{"formula": "TaN(100) (cubic, clean, distorted)", "case": "surface Ta atom (bonded to 5 N, and to I of the adsorbate; 0.5 Å below the adsorbate-free surface's top heavy atom; one of 4 alike) beside intact adsorbed HfI4, coverage = 0.65/nm2", "xc": "r²SCAN ΔSCF on r²SCAN+rVV10 geometries", "remark": "its lab check passed, but had no case like this; the thin slab distorts; the surface is metastable, as it has a lower form; the slab is probably too thin, so it may be 0.4 eV off; its calibration, in a metal, may not carry over", "binding energy of the Ta 4f7/2 photoemission line (zero at the Fermi level, calibrated using one measured line) [eV]": 23.80}
{"formula": "clean Ta(110)", "case": "surface Ta atom (bonded to 10 Ta, and to Si of the adsorbate; 0.1 Å above the adsorbate-free surface's top heavy atom) beside reacted SiH3(NiPr2) (split into C6H14NSi (on Ta) and 3 × H (on Ta)), coverage = 0.81/nm2", "xc": "r²SCAN ΔSCF on r²SCAN+rVV10 geometries", "remark": "its lab check passed, but had no case like this; other products may be lower", "binding energy of the Ta 4f7/2 photoemission line (zero at the Fermi level, calibrated using one measured line) [eV]": 22.07, "Ta 4f7/2 chemical shift referenced to the substrate's own Ta 4f7/2 line [eV]": 0.51, "Ta 4f7/2 XPS shift due to initial-state effects, measured from the substrate's own peak [eV]": 0.64, "final-state contribution to the Ta 4f7/2 core-level shift relative to the substrate peak [eV]": -0.13}